DFT results

Within HSE06+D3, AgInTe4Zn2 (I-42m) is found to have a volume of 29.9 Å³ per atom. BiO4Sc (I4_1md) was studied in r2SCANh, where its volume equals 12.8 Å³ per atom. Nb2S (P4/nmm) was studied in vdW-DF3-opt2, where its volume equals 16.9 Å³ per atom. Within r²SCAN, Bi2S6Ta3 (P6_3/mcm) is found to have a volume of 22.7 Å³ per atom. Within r2SCAN+U, Fe4Mn3O24P6 (P-1) is found to have a volume of 11.4 Å³ per atom. AuCdCuSiTe4 (I-4) was studied in r2SCAN+rVV10, where its volume equals 28.9 Å³ per atom. Ag2In2Te3Se (C2) was studied in r2SCAN+rVV10, where its volume equals 31.9 Å³ per atom. Within r²SCAN, Co2Ge4Sm3 (C2/m) is found to have a volume of 19.7 Å³ per atom.